[rev-vdW-DF2] dissociation of adsorbed Rh(CO) into adsorbed Rh and adsorbed CO on the Rh(111) surface at an initial oxygen coverage of 7.9 atoms/nm², A = 1.01 nm² (remark: this method missed its lab check on clean surfaces' barriers; the layer rearranges into a higher form than its reference, and a lower one may exist; the search may have missed a lower arrangement of the layer): activation barrier from the adsorbed reactant = 0.73 eV, reverse activation barrier from the separately adsorbed products = 0.80 eV, energy of the transition state less that on the clean surface, both relative to the gas = 1.44 eV
[r2SCAN meta-GGA] an extra Zn atom in hydrogenated amorphous silicon carbonitride (SiCN:H) with 21% H, charge 0, mean over cells (remark: the glass is a bond-switching model; the guest binds to a flaw of the glass in some cells): Bader charge of Zn (at the start of migration) = 0.70 e, net spin moment (at the start of migration) = 0 μB, distance from Zn to its nearest atom (at the start of migration) = 1.85 Å, strain energy of the glass (at the start of migration) = 1.75 eV
[r2SCAN meta-GGA] wurtzite GaN in P6₃mc, V_{N}–Si_{Ga} pair, net spin moment: 1 μB for charge +3, 0 μB for charge +2, metastable defect configuration for charge +2 (remark: one charge is never the lowest (negative U); the pair isn't bound at some charges; one charge would lose its carrier to a band; such energies were too low in their lab check): vertical emission energy if radiative (electron capture at charge +3) = 1.56 eV, vertical photoionization energy (hole release from charge +3) = 0.80 eV
[G₀W₀@r2SCAN + r2SCAN+rVV10 relaxation energies] orthorhombic GeSe, B_{Ge} (remark: not converged with the cell's size; not checked against measurements): transition level above valence band (+1/-1) = 1.06 eV
[B2GP-PLYP-D3(BJ)//ωB97X-D3(BJ)] gas-phase dissociation HfMe(NMe2)2 → Hf(NMe2)2 + CH3 (remark: not checked against measurements): bond dissociation energy at 0 K = 2.91 eV
[r2SCAN + T-matrix and Boltzmann transport] tetragonal GeO₂, N_{O}, charge q = 0, spin moment 1 μ_B, n_def = 1×10²⁰ cm⁻³, orientationally averaged (remark: this method missed its lab check; leaves out scattering by the defect's spin or reorientation): lattice thermal conductivity at 300 K (with only the defect's mass change) = 53.5 W/(m K), lattice thermal conductivity at 300 K (with only the defect's force-constant change) = 52.2 W/(m K)
[HSE06 + Boltzmann transport with a constant mean free path] Mg₂Ir₅SiB₂ in P4/mbm, structure optimized with r2SCAN (remark: the same calculation in r2SCAN missed its lab check; the mean Hall coefficient's sign depends on the scattering that is assumed; so anisotropic that a polycrystal's value can lie far from the mean): ordinary weak-field Hall coefficient at 295 K (negative if electron-like) (field along a) = 4.15 ×10⁻¹⁰ m³/C, ordinary weak-field Hall coefficient at 295 K (negative if electron-like) (field along c) = -7.97 ×10⁻¹⁰ m³/C, ordinary weak-field Hall coefficient at 295 K (negative if electron-like) (averaged over directions) = 0.109 ×10⁻¹⁰ m³/C
[r2SCAN+rVV10//rev-vdW-DF2] CH₂CHCCH_ads on ruthenium (101̄5) (remark: the same calculation in rev-vdW-DF2 missed its lab check): adsorption energy (negative if bound) = -4.60 eV, formation energy (against CH4(g) and H2(g)) = 3.03 eV
[PBEsol on HSE06 geometries] m-HfO₂, Co_{Hf}, charge +2, spin 3/2, about C1 symmetry, nucleus: O with 1 Co at 1.97 Å and 2 Hf at 2.30 to 2.44 Å, 1.97 Å from the atom with the most spin (remark: a lower, rearranged state exists; the ground state is unsure; another electronic state than HSE06's): isotropic ¹⁷O hyperfine coupling a = -8.95 MHz, axial ¹⁷O hyperfine coupling b (A∥ = a + 2b) = -18.9 MHz, quadrupole coupling eQVzz/h of ¹⁷O = -1.48 MHz, net spin on the atom (in its Voronoi cell) = 0.565 electrons
[rev-vdW-DF2] Ni(tmeda)(CH3)Cl adsorbed on Ni(111), tmeda: tetramethylethylenediamine (remark: this method missed its lab check): formation energy (against Ni(s), CH4(g), NH3(g), HCl(g) and H2(g)) = 4.34 eV
[r2SCAN+rVV10] wurtzite GaN doped with 33.3% La on the cation sites, (0001) thin film under +1% biaxial strain, one quasirandom Ga₃₂La₁₆N₄₈ supercell, monodomain state: clamped-ion piezoelectric constant e33 = -0.97 C/m², internal-strain part of the piezoelectric constant e33 = 2.21 C/m², clamped-ion elastic constant C33 = 302 GPa
[a mean-field microkinetic model on RPBE//rev-vdW-DF2 (worse than guessing on published processes)] thermal ALD of RuAl on Al-terminated RuAl(100) from Ru(Me-amd)2(CO)2, then AlCl3, then H2, doses: 10 Pa for 2 s then 100 Pa for 10 s then 100 Pa for 10 s, with 5 s purges, Me-amd: N,N'-dimethylacetamidinate (remark: this model missed its lab check; depends on steps whose barriers are unknown; growth from the precursor alone may be false; the precursor already loosens a ligand as it lands; the model has no sink for the precursor's carbon, so any that stays limits growth; no growth of RuAl; that may be false, as this functional puts deposition too far uphill; not yet steady): net Al growth per cycle (400 °C) = -0.045 atoms/nm², net Ru growth per cycle (400 °C) = 0.00 atoms/nm²